According to rev-vdW-DF2, Ga3B3N4P2 (P-6m2) has a lattice constant a of 3.222 Å, a cell length c of 20.41 Å, a volumetric mass density of 3.254 g/cm^3 and a mean NN distance of 1.860 Å.
At the DFT (PBEsol) level, Al2LuO6Y (No. 123) (at 6 gigapascals) shows a lattice constant a of 3.642 Å, a cell length c of 7.284 Å, a volumetric mass density of 7.111 g/cm^3 and a mean NN distance of 1.970 Å.